Simulation summary

hatchite (TlAgPbAs2S5) by r2SCANh → formation energy from the elements -0.4 eV atom⁻¹
HgZn3S4 [Pmn21] by r²SCAN → formation energy from the elements -0.8 eV atom⁻¹
La2CuGa [Amm2] by r²SCAN → formation energy from the elements -0.4 eV atom⁻¹
cubic Laves phase LaMg2 by r²SCAN → formation energy from the elements -0.1 eV atom⁻¹
Heusler ScPd2Al [Fm-3m] by r²SCAN → formation energy from the elements -1.0 eV atom⁻¹
BaCaCl4 [I41/a] by r2SCAN+rVV10 → formation energy from the elements -2.9 eV atom⁻¹
Fe3Co7 [P4/mmm] by r²SCAN → formation energy from the elements -0.1 eV atom⁻¹
Zr2O [P312] by r²SCAN → formation energy from the elements -2.0 eV atom⁻¹
Pr2BiO2 [I4/mmm] by r²SCAN → formation energy from the elements -2.8 eV atom⁻¹
Dy6MoO12 [R-3] by r2SCAN+rVV10 → formation energy from the elements -3.6 eV atom⁻¹
LaMnSi [P4/nmm] by r²SCAN → formation energy from the elements -0.6 eV atom⁻¹
Ti3GeC2 [P63/mmc] by r²SCAN → formation energy from the elements -1.0 eV atom⁻¹
RhPBr2 [P3m1] by HSE06+D3 → formation energy from the elements -0.7 eV atom⁻¹
SrCd3O4 [Cmmm] by r²SCAN → formation energy from the elements -1.7 eV atom⁻¹
PaSc2Fe [Pnma] by r²SCAN → formation energy from the elements -0.1 eV atom⁻¹
ZrNi3Zn9 [C2/m] by r²SCAN → formation energy from the elements -0.3 eV atom⁻¹
BaLa2O2 [P-3m1] by r²SCAN → formation energy from the elements -2.2 eV atom⁻¹
barium manganate(V) [R-3m] by r²SCAN → formation energy from the elements -2.6 eV atom⁻¹
Li2Ti4O9 [C2/m] by r2SCANh → formation energy from the elements -3.1 eV atom⁻¹
Nb5GeB2 [I4/mcm] by r²SCAN → formation energy from the elements -0.7 eV atom⁻¹
Cs2Sn2O3 [Pnma] by r2SCAN+rVV10 → formation energy from the elements -1.6 eV atom⁻¹
CuCdAlTe3 [C2221] by r²SCAN → formation energy from the elements -0.5 eV atom⁻¹
BaMg2Ga2N4 [Cm] by HSE → formation energy from the elements -0.7 eV atom⁻¹
Ta6Nb3Te2S3 [P21/m] by r2SCAN+rVV10 → formation energy from the elements -0.6 eV atom⁻¹